Q: What does DFT (r2SCAN) give for Cu2La2Mg [#127]?
A: The density ρ is 5.78 g/cm3, the energy above the lowest-energy combination of other phases is -7 meV per atom, the E_coh is 3.65 eV per atom and the total DOS at the Fermi energy is 0.92 per eV per atom.

Q: What does r²SCAN+rVV10 give for Sc4O4SeS [P-3m1]?
A: The density ρ is 4.27 g/cm3, the energy above the lowest-energy combination of other phases is 10 meV per atom and the E_coh is 6.73 eV per atom.

Task: estimate the DFT (r2SCAN) result for Al4Cs6O9 [#166].
Answer: density ρ 4.74 g/cm3, energy above the lowest-energy combination of other phases 11 meV per atom and E_coh 4.83 eV per atom

Task: estimate the r²SCAN+rVV10 result for ClSiZn [#164].
Answer: density ρ 3.24 g/cm3, energy above the lowest-energy combination of other phases 93 meV per atom and E_coh 3.22 eV per atom

Q: What does DFT (r2SCAN) give for B2Tc2Th [#70]?
A: The density ρ is 9.73 g/cm3, the energy above the lowest-energy combination of other phases is 44 meV per atom, the E_coh is 6.56 eV per atom and the total DOS at the Fermi energy is 0.72 per eV per atom.

Task: estimate the DFT (r2SCAN) result for PbTaF7 [P21].
Answer: density ρ 5.36 g/cm3, energy above the lowest-energy combination of other phases 23 meV per atom and E_coh 5.11 eV per atom

Q: What does r²SCAN+D4 give for ZnSbO2Br [P4mm]?
A: The density ρ is 5.48 g/cm3 and the energy above the lowest-energy combination of other phases is 33 meV per atom.

Q: What does DFT (r2SCAN) give for DyCo2RuB2 [Cmmm]?
A: The density ρ is 9.67 g/cm3, the energy above the lowest-energy combination of other phases is 22 meV per atom and the total DOS at the Fermi energy is 0.50 per eV per atom.

Q: What does DFT (r2SCAN) give for B2Pt6Th [#12]?
A: The density ρ is 16.66 g/cm3, the energy above the lowest-energy combination of other phases is 49 meV per atom, the E_coh is 6.53 eV per atom and the total DOS at the Fermi energy is 0.31 per eV per atom.

Q: What does DFT (r2SCAN) give for AcRh2Si2 [#139]?
A: The density ρ is 8.58 g/cm3, the E_coh is 5.79 eV per atom and the total DOS at the Fermi energy is 0.466 per eV per atom.

Task: estimate the DFT (r2SCAN) result for Ga2PtRh [#225].
Answer: density ρ 12.80 g/cm3, energy above the lowest-energy combination of other phases 142 meV per atom, E_coh 4.78 eV per atom and total DOS at the Fermi energy 0.72 per eV per atom

Task: estimate the DFT (r2SCAN) result for PdSmTl [#189].
Answer: density ρ 11.13 g/cm3, energy above the lowest-energy combination of other phases -36 meV per atom and total DOS at the Fermi energy 0.72 per eV per atom